- RbMn<sub>3</sub>O<sub>6</sub> [C2/m]: r²SCAN+U hole effective mass along [010] 14 m_e, m<sub>h</sub>* along a 26 m_e
- LiCa3OsO6 [R-3c]: r²SCAN hole effective mass m<sub>h</sub>* in the (001) plane 7.2 m_e, hole effective mass along c 8.0 m_e